Computed values

[r²SCAN+rVV10] OH-terminated amorphous SiO2 (4.1 OH nm⁻²), O atom (in a molecule with no bond to the surface; bonded to C; one of 6 alike) of intact adsorbed Mo(CO)6, adsorbate coverage of 0.69 per nm² (remark: one small patch, and a learned potential made the glass; the surface is metastable, as it has a lower form): d(O–C) = 1.14 Å, height above the topmost non-hydrogen atom of the adsorbate-free surface = 3.6 Å